DFT results

| formula | symmetry | system | method | remark | VBM depth below vacuum [eV] | experimental value |
|---|---|---|---|---|---|---|
| Pb2SnS2Se | Cm | (010) surface, 4.3 Å film | DFT (PBE) | - | 4.65 | - |
| BeGeAs$_2$ | P3m1, trigonal | (11$\bar{2}$0) facet, film thickness 9.5 Å | DFT (PBE) | - | 5.09 | - |
| ordered In$_{0.5}$Ga$_{0.5}$S | - | sheet | DFT-LDA | doubtful | 6.60 | - |
| chalcopyrite AgGaS$_2$ | - | (1 1 0) facet, film thickness 4.1 Å | rSCAN | - | 6.63 | - |
| GaAl4P5 | R3m | (11-20) surface, 7.8 Å film | HSE06 hybrid DFT | - | 6.17 | - |
| orthorhombic tridymite (SiO$_2$) | C222$_1$, orthorhombic | (1 1 0) facet, film thickness 13.2 Å | PBE+D3(BJ) | - | 6.53 | SiO2 (amorphous): ionisation energy 9.4 eV |
| LuTaO$_4$ | P2/c, monoclinic | (0 0 1) facet, film thickness 7.9 Å | DFT (PBE) | - | 6.28 | - |
| ε-Lu$_2$S$_3$ | - | (0001) facet, film thickness 12.0 Å | DFT-LDA | - | 7.27 | - |
| alpha-quartz GeO$_2$ | - | (0001) facet, film thickness 7.6 Å | HSE06@PBE | - | 9.61 | - |
| GeSe2 | Fdd2 | (010) surface, 9.7 Å film | DFT-LDA | - | 5.98 | - |
| In$_3$Ga$_2$P$_2$As$_3$ | R3m, rhombohedral | (11$\bar{2}$0) facet, film thickness 4.1 Å | DFT (PBEsol) | - | 5.31 | - |
| HfSnS$_4$ | Imma, orthorhombic | (1 1 0) facet, film thickness 5.1 Å | DFT (PBE) | - | 5.96 | - |
| ThTe$_2$I$_2$ | C2/m, monoclinic | sheet, 2-layer slab | HSE06 hybrid DFT | - | 5.92 | - |
| WMoSSe$_3$ | Cm, monoclinic | sheet, 2-layer slab | optB88-vdW | - | 5.54 | - |
| Janus SnSSe | P3m1, trigonal | sheet, 2-layer slab | DFT-LDA | doubtful | 6.05 | - |
| SnPtS$_4$ | P2/m, monoclinic | sheet, 2-layer slab | DFT-LDA | - | 6.26 | - |
| SnZnSe$_2$ | R3m, rhombohedral | sheet, 3-layer slab | r2SCAN+D3(BJ) | doubtful | 6.44 | - |
| Ga2Al3As3Sb2 | R3m | (11-20) surface, 6.2 Å film | DFT (PBEsol) | - | 5.05 | - |
| Al$_2$O$_3$ | R3m, rhombohedral | (11$\bar{2}$0) facet, film thickness 4.5 Å | DFT-LDA | - | 6.55 | - |
| orthorhombic LaScO$_3$ | - | (0 0 1) facet, film thickness 8.5 Å | DFT (PBEsol) | - | 5.68 | - |
| SnSi$_2$Ge$_3$ | P3m1, trigonal | (11$\bar{2}$0) facet, slab thickness 8.1 Å, H-passivated | DFT (PBEsol) | - | 4.51 | - |
| GeSiO4 | P21 | (100) surface, 13.2 Å film | RPBE | - | 6.28 | - |
| ordered Ba$_{0.5}$Sr$_{0.5}$O | R$\bar{3}$m, rhombohedral | (11$\bar{2}$0) facet, film thickness 5.7 Å | DFT (PBE) | - | 2.62 | - |
| 4H-Ge | P63/mmc | (0001) surface, 13.3 Å film, hydrogen-capped | LAK | - | 4.58 | - |